Calculations on subsurface interstitial F under the Rh(100) surface (the most weakly bound atom of an adsorbed layer of 10.4 F atoms/nm² (6 per cell), with the others left on the surface, most stable site 2.15 to 4.3 Å deep) with rev-vdW-DF2 yield a height of F above the clean surface's top atoms of -2.69 Å, a distance from F to the nearest Rh of 2.00 Å, a distance from F to the nearest other F of the layer of 5.15 Å and a Bader charge of F of -0.62 e.
With PBEsol on HSE06 geometries, we obtain for Al on Hf's site next to La on Zr's site in HfZrO4 (Pc) (polar orthorhombic phase, Hf and Zr in alternate (001) planes, charge -1, spin 1/2, about C1 symmetry, nucleus: La with 8 O at 2.32 to 2.75 Å, part of the defect, 2.5 Å from the atom with the most spin) (remark: this charge is never the stable one) a net spin on the atom (in its Voronoi cell) of 0.015 electrons.
With ωB97X-D3(BJ), we obtain for the gas-phase protolysis Rh(hfac)(CO)2 + (CH3)2NNH2 → Rh(CH3N(CH3)NH)(CO)2 + Hhfac (Hhfac: hexafluoroacetylacetone (enol), hfac: hexafluoroacetylacetonate) a Rh-N distance (new bond in the first product) of 2.02 Å, a Rh-N Mayer bond order (new bond in the first product) of 1.08, a Hirshfeld charge on the Rh in the first product of 0.14 e, a H-O distance (new bond in the second product) of 0.99 Å and a H-O Mayer bond order (new bond in the second product) of 0.88.
With hybrid DFT (HSE06), we obtain for Ag at an interstitial site in α-tellurium dioxide a distance from the Ag atom to its nearest neighbour, O (charge +3) of 1.95 Å, a distance from the Ag atom to its nearest neighbour, O (charge +2) of 2.05 Å, a distance from the Ag atom to its nearest neighbour, O (charge +1) of 2.25 Å and a distance from the Ag atom to its nearest neighbour, O (charge -1) of 2.20 Å.
Calculations on Au at the Ga position in 3C-gallium(III) phosphide with r2SCAN with HSE06 band edges yield a zero phonon line (hole capture at charge -2) of 1.24 eV, a relaxation energy (hole capture at charge -2) of 0.11 eV, a mean phonon energy (hole capture at charge -2) of 32 meV, a lower bound on the Huang Rhys factor (hole capture at charge -2) of 3.4, a classical barrier to nonradiative capture (hole capture at charge -2) of 2.88 eV and an emission width at 300 K (hole capture at charge -2) of 0.19 eV.
With r2SCAN+rVV10, we obtain for the band of the Hf-N stretch of N bonded to two C and Hf (mixed with the rock of CH3 bonded to N; symmetric N-C stretch of CH3 bonded to N; 2 modes per cell) at the reacting site after the step O-H* + Hf(NMe2)4 → O-Hf(NMe2)3* + HNMe2 on dimerized Ge(100)-(2×1) slab with one Ge–OH and one Ge–H bond per dimer (all Ge–OH on the same side of the row) (cell covering 1.3 square nanometres) (remark: the product may have lower forms) a mean length of the stretching bonds of 2.046 Å, a Cartesian force constant between the bond's two atoms (along the bond) of 17.3 eV/Å² and a share of the named motion in the band of 47 %.
Calculations on a suspended 6-cation-layer-thick TiO2 membrane cut parallel to the (101) plane of anatase (I41/amd) ((2×1) slab cell, clean, 1 Ba-for-Ti substitution and 1 V_O per 39 Å² surface unit cell, dopants at the slab centre) with PBEsol on r2SCAN+rVV10 geometries (remark: not checked against measurements) yield a solution energy (taking up rock-salt BaO and giving off rutile TiO2) of 0.806 eV per Ba and a magnitude of the change on doping in the vacuum-level step of 0.39 eV.
Calculations on a freestanding 1.49-nm-thick (11-20)-oriented thin film of Al3Ir (P6_3/mmc, no. 194) (7-monolayer film, J ∥ [1-100], 300 K) with DFT (r2SCAN) (remark: not checked against measurements) yield a ballistic conductance per width of 6.68 G₀/nm, a ballistic conductance per cross-sectional area of 0.346 ×10¹⁵ S/m², a ratio to the bulk's ballistic conductance per area of 1.48 and a ratio to the bulk's conductivity (at the same constant relaxation time) of 1.62.
With r2SCAN+rVV10, we obtain for Hf0.5Zr0.5O2 in the tetragonal P42/nmc structure with La replacing 12.5% of the cations, charge-balanced by vacancies on 3.12% of the O sites (lattice-matched to the polar phase's (001) plane under 0% biaxial strain, own minimum-energy orientation, cation disorder from a single Hf14Zr14La4O62 SQS) (remark: this method missed its lab check; the tetragonal cell is distorted, and is tetragonal only on average) an energy relative to the polar Pca21 film of -15.5 meV per formula unit.
With LAK on r2SCAN geometries, we obtain for an In atom (bonded to 5 O and 1 H; to 6 O without the defect; 2.11 Å from the defect) at interstitial H (charge -1; as H on metal; nearest metals Ga at 1.7 Å, In at 2.1 Å, Ga at 2.5 Å, Ga at 3.1 Å and Ga at 3.4 Å) in amorphous In-Ga-O with In:Ga = 1:2 (remark: such values missed their lab check, which had only other elements; a learned potential made the glass; usually not the lowest form at this charge) a quadrupole coupling C_Q of ¹¹⁵In of -285 MHz.
Calculations on the reaction Sc(MeCp)2* → Sc(cyclo[C(CH2)CHCHCHCH])(MeCp)* + H* on Sc/Si-terminated ScSi(010) (axes c < a < b) with harmonic transition-state theory on optB88-vdW//rev-vdW-DF2 (remark: the same calculation in rev-vdW-DF2 missed its lab check on barriers; the barrier may be too low, as DFT didn't follow the whole path) yield a log10 of the backward rate constant in s⁻¹ (300 °C, per site at unit coverages) of 2.7.
With transition-state theory with Eckart tunneling on r2SCAN-D4//ωB97X-D3(BJ), we obtain for the gas-phase oxygen transfer RuCl2(CO)2 + N2O → RuOCl2(CO)2 + N2 (remark: the same calculation in ωB97M-V missed its lab check on rates; a far lower saddle may exist) a log10 of the rate constant in cm³ molecule⁻¹ s⁻¹ (100 °C, high-pressure limit) of -23.9, a log10 of the rate constant in cm³ molecule⁻¹ s⁻¹ (200 °C, high-pressure limit) of -21.6, a log10 of the rate constant in cm³ molecule⁻¹ s⁻¹ (300 °C, high-pressure limit) of -20.1 and a log10 of the rate constant in cm³ molecule⁻¹ s⁻¹ (400 °C, high-pressure limit) of -18.9.
Calculations on the reaction O2* → 2 O* on ZrSi2(021) with non-spin-polarized r2SCAN+rVV10//rev-vdW-DF2 (remark: the same calculation in rev-vdW-DF2 missed its lab check; these minima needn't be the lowest) yield a forward barrier from the local minimum just before the transition state of 0.104 eV and a reverse barrier from the local minimum just after the transition state of 5.011 eV.
With DFT (r2SCAN), we obtain for a Zn atom (bonded to 4 O; 3.95 Å from the defect) at interstitial H (charge +1; as a hydroxyl; nearest metals Zn at 2.5 Å, Zn at 2.6 Å, Ga at 3.3 Å, Zn at 3.4 Å and In at 3.4 Å) in amorphous InGaZnO4 of low density (5.24 g/cm³) (remark: such values missed their lab check; a learned potential made the glass; includes a lasting rearrangement of the glass) a quadrupole coupling C_Q of ⁶⁷Zn of -22.2 MHz and a field-gradient asymmetry η of 0.28.
Calculations on F on O's site next to Sc on Zr's site in monoclinic ZrO2 (P21/c) (charge +1, spin 1/2, on the O site with 3 Zr at a mean 2.09 Å, about C1 symmetry, nucleus: O with 1 Sc at 2.16 Å and 2 Zr at 2.19 to 2.26 Å, with the most spin) with hybrid DFT (HSE06) yield an isotropic ¹⁷O hyperfine coupling a of -43.0 MHz, an axial ¹⁷O hyperfine coupling b (A∥ = a + 2b) of -123 MHz, a quadrupole coupling eQVzz/h of ¹⁷O of -15.0 MHz, a field-gradient asymmetry η of 0.11, a net spin on the atom (in its Voronoi cell) of 0.846 electrons and a net s spin on the atom (in its PAW sphere) of 0.012 electrons.
Calculations on Si on Al's site next to Si on Al's site in wurtzite AlN (P63mc) (charge 0, C1 but nearly Cs symmetry, local vibrational mode: the 2nd highest of 2, mostly of atoms other than the defect's Si and Si, in a phonon gap) with HSE06 at r2SCAN's lattice (remark: its lab check passed, but had no case like this) yield a harmonic wavenumber of 606 cm-1.
With HISS, we obtain for an O vacancy with added N near the interface of amorphous ZrO2 on amorphous SiO2 (0.3 Å into the amorphous ZrO2 from interface 1) (remark: one site in one model; a lower structure may be missing; the defect moves or rebonds away from this site; includes a wider rearrangement of the stack; not checked against measurements) a binding energy (positive if bound) relative to a free N atom (charge +2 before and after) of 1.13 eV.
With HSE06 on r2SCAN geometries, we obtain for an O atom (bonded to 3 In at 2.10 to 2.23 Å) in amorphous In-Zn oxide (In:Zn = 5:1) (defect-free, quenched sample 5) (remark: such values missed their lab check; a learned potential made the glass) a quadrupole coupling C_Q of ¹⁷O of 5.42 MHz.
Calculations on the gas-phase protolysis Ti(OH)3I + H2O → Ti(OH)4 + HI with transition-state theory with Eckart tunneling on PW6B95-D3(BJ)//ωB97X-D3(BJ) (remark: the same calculation in ωB97M-V missed its lab check on rates) yield a log10 of the rate constant in cm³ molecule⁻¹ s⁻¹ (100 °C, high-pressure limit) of -16.3, a log10 of the rate constant in cm³ molecule⁻¹ s⁻¹ (200 °C, high-pressure limit) of -15.8, a log10 of the rate constant in cm³ molecule⁻¹ s⁻¹ (300 °C, high-pressure limit) of -15.4 and a log10 of the rate constant in cm³ molecule⁻¹ s⁻¹ (400 °C, high-pressure limit) of -15.1.
With r2SCAN on r2SCAN+rVV10 geometries, we obtain for 2H-MoTe2 (P63/mmc) with N on 1.56% of the Te sites (4.1×10²⁰ cm⁻³) (bulk layered crystal, periodic array of neutral dopants, at the undoped r2SCAN+rVV10 lattice, no spin-orbit coupling) (remark: not checked against measurements; its carriers are neither clearly free nor bound) a magnetic moment per dopant of 0.88 μB, a magnetic moment on N of 0.11 μB and a magnetic moment on N's neighbors of -0.04 μB.
With HSE06 ΔSCF on r2SCAN geometries, we obtain for F on O's site next to Zr on Hf's site in monoclinic HfO2 (P21/c) (charge -1, on the O site with 3 Hf at 2.04 to 2.14 Å, atom: F with 2 Hf at 2.15 to 2.24 Å, 1 Zr at 2.26 Å and 6 O at 2.46 to 2.78 Å, part of the defect) (remark: such values missed their lab check, which had only other elements) a core-level F 1s binding-energy shift (relative to F on O's site at charge +1) of -0.82 eV.
With r2SCAN+rVV10, we obtain for the Mn_Ti–V_O defect complex at the 180° (100) domain wall in tetragonal BaTiO3 (defect in charge state 0 at (0.5, 0.5, 0.5) and (0.5, 0.5, 0) of the paraelectric reference cell, a and b held at the SrTiO3 values, areal density one per 65 Å² of wall) (remark: not checked against measurements; one structure has almost no gap; the defect partly reverses its neighbours) a binding energy to the wall (positive if they attract) of 0.052 eV and a size of its energy difference between the two domains of 0.000 eV.
Calculations on Pd ad-cluster of 2 atoms on a freestanding MoS2 sheet one layer thick, lacking one in 16 of its top S atoms (lowest-energy structure found, unreacted with the surface) with r2SCAN+rVV10 (remark: this method missed its lab check; this method wrongly makes the bulk metal magnetic; the flat form isn't level) yield an energy per atom relative to the bulk metal of 0.81 eV.
Calculations on a shorted MFM stack of RuAl(110)/o-Hf0.5Zr0.5O2(001) (Pca21)/RuAl(110) (8 cation planes thick, ordered alloy, CsCl-type RuAl strained to fit the film, abrupt single-domain model, polarization counted from cubic fluorite, with 1 O added for each outermost cation at its top interface, polarized away from the top interface) with PBEsol on r2SCAN+rVV10 geometries (remark: the same calculation in HSE06 missed its lab check; an electrode reconstructed) yield an electron barrier (interface that the polarization points away from) of 1.43 eV, an electron barrier (interface that the polarization points toward) of 1.50 eV, a hole barrier (interface that the polarization points away from) of 2.62 eV and a hole barrier (interface that the polarization points toward) of 2.55 eV.